Calculated properties

At the B3LYP level, Cs2SnICl5 [I4mm] (remark: doubtful: it includes the strain energy of another functional's geometry) shows an alloy formation enthalpy from the Fm-3m parent compounds Cs₂SnI₆ and Cs₂SnCl₆ of 11.87 meV per atom.